Calculations on Cr replacing Al in wurtzite AlN in P6₃mc (charge +2, spin 1/2, about Cs symmetry, nucleus: Al with 4 N at 1.86 to 1.99 Å, 3.11 Å from the atom with the most spin, mean of 4 alike) with HSE06 (remark: the isotropic part lacks core polarization) yield a principal ²⁷Al hyperfine value (smallest in size) of 11.3 MHz, a principal ²⁷Al hyperfine value (middle in size) of 11.6 MHz and a principal ²⁷Al hyperfine value (largest in size) of 15.6 MHz.

Calculations on Ca replacing Al adjacent to H at an interstitial site in sapphire (Al₂O₃) (charge -1, spin 1/2, about C1 symmetry, nucleus: Al with 6 O at 1.84 to 1.98 Å and 1 H at 1.91 Å, 1.91 Å from the atom with the most spin) with HSE06 (remark: this charge is never the stable one; the isotropic part lacks core polarization) yield a principal ²⁷Al hyperfine value (smallest in size) of -22.5 MHz, a principal ²⁷Al hyperfine value (middle in size) of -32.2 MHz and a principal ²⁷Al hyperfine value (largest in size) of -32.3 MHz.